* amorphous In-Ga-Zn-O (In:Ga:Zn = 2:1:1), O atom (bonded to 1 In and 2 Ga at 1.85 to 2.15 Å), undefected host, quenched structure no. 5: r²SCAN (remark: such values missed their lab check; a learned potential made the glass) oxygen-17 quadrupolar coupling C_Q 6.10 MHz, η_Q 0.56
* amorphous Ga2O3, O atom (bonded to 3 Ga; 2.41 Å from the defect) at interstitial H (charge -1; as H on metal; nearest metals Ga at 1.6 Å, Ga at 1.9 Å, Ga at 2.8 Å, Ga at 2.9 Å and Ga at 2.9 Å): LAK on r2SCAN geometries (remark: such values missed their lab check; a learned potential made the glass; usually not the lowest form at this charge) oxygen-17 quadrupolar coupling C_Q 5.55 MHz
* amorphous InGaZnO4 of low density (5.53 g/cm³), O atom (bonded to 1 In, 2 Ga and 1 Zn at 1.83 to 2.24 Å), defect-free, quenched sample 2: r2SCAN with semicore states (remark: such values missed their lab check; a learned potential made the glass) oxygen-17 quadrupolar coupling C_Q -3.13 MHz
* amorphous Ga-Zn oxide (Ga:Zn = 1:5), O atom (neighbours Ga at 1.84 Å (which has 4 O), Zn at 1.90 Å (3 O), Zn at 1.93 Å (4 O); 2.49 Å from the defect) at an O vacancy holding one H (charge +1; as H on metal; the missing O was bonded to 1 Ga and 3 Zn; nearest metals Zn at 1.5 Å, Zn at 2.1 Å, Zn at 2.1 Å, Ga at 2.4 Å and Zn at 3.4 Å): HSE06 on r2SCAN geometries (remark: such values missed their lab check; a learned potential made the glass) oxygen-17 quadrupolar coupling C_Q 4.65 MHz, η_Q 0.23
* amorphous In-Ga-Zn-O (In:Ga:Zn = 5:1:6), O atom (bonded to 2 In and 2 Zn; 3.66 Å from the defect) at an O vacancy holding one H (charge +1; as H on metal; the missing O was bonded to 2 In and 2 Zn; nearest metals Zn at 2.0 Å, In at 2.3 Å, Zn at 2.4 Å, In at 2.5 Å and Zn at 2.9 Å): LAK on r2SCAN geometries (remark: such values missed their lab check; a learned potential made the glass) oxygen-17 quadrupolar coupling C_Q 1.52 MHz
* amorphous In-Ga-O with In:Ga = 3:1, O atom (bonded to 2 In and 1 Ga; 3.67 Å from the defect) at interstitial H (charge +1; as a hydroxyl; nearest metals In at 2.5 Å, In at 2.7 Å, In at 2.7 Å, In at 2.9 Å and In at 3.0 Å): LAK on r2SCAN geometries (remark: such values missed their lab check; a learned potential made the glass; includes a lasting rearrangement of the glass) oxygen-17 quadrupolar coupling C_Q 5.22 MHz
* amorphous In-Ga-Zn oxide (In:Ga:Zn = 4:2:3), O atom (bonded to 2 In and 1 Ga at 1.88 to 2.22 Å), defect-free, quenched sample 5: r²SCAN (remark: such values missed their lab check; a learned potential made the glass) oxygen-17 quadrupolar coupling C_Q 5.18 MHz, η_Q 0.23
* amorphous Ga-Zn oxide (Ga:Zn = 5:1), O atom (bonded to 2 Ga and 1 Zn at 1.84 to 2.09 Å), defect-free, quenched sample 1: r²SCAN (remark: such values missed their lab check; a learned potential made the glass) oxygen-17 quadrupolar coupling C_Q 5.61 MHz, η_Q 0.51
* amorphous In-Zn-O with In:Zn = 1:1, O atom (bonded to 2 In and 2 Zn; 3.04 Å from the defect) at interstitial H (charge -1; as H on metal; nearest metals In at 1.8 Å, Zn at 2.3 Å, Zn at 2.6 Å, Zn at 2.7 Å and In at 3.2 Å): HSE06 on r2SCAN geometries (remark: such values missed their lab check; a learned potential made the glass; usually not the lowest form at this charge) oxygen-17 quadrupolar coupling C_Q -1.44 MHz
* amorphous In-Ga-Zn oxide (In:Ga:Zn = 4:1:1), O atom (bonded to 2 In and 1 Ga; 3.84 Å from the defect) at interstitial H (charge -1; as H on metal; nearest metals Zn at 1.6 Å, In at 1.8 Å, In at 3.0 Å, Ga at 3.2 Å and In at 3.2 Å): LAK on r2SCAN geometries (remark: such values missed their lab check; a learned potential made the glass; usually not the lowest form at this charge) oxygen-17 quadrupolar coupling C_Q 3.23 MHz
* amorphous In-Ga-Zn oxide (In:Ga:Zn = 1:1:2), O atom (bonded to 2 In and 2 Zn at 1.94 to 2.14 Å), defect-free, quenched sample 3: r2SCAN with semicore states (remark: such values missed their lab check; a learned potential made the glass) oxygen-17 quadrupolar coupling C_Q 2.65 MHz
* amorphous In-Ga-Zn-O (In:Ga:Zn = 3:1:2), O atom (bonded to 2 Ga and 1 Zn; 2.79 Å from the defect) at interstitial H (charge +1; as a hydroxyl; nearest metals Zn at 2.2 Å, Ga at 2.5 Å, Ga at 2.8 Å, Zn at 2.8 Å and In at 3.0 Å): LAK on r2SCAN geometries (remark: such values missed their lab check; a learned potential made the glass) oxygen-17 quadrupolar coupling C_Q 3.84 MHz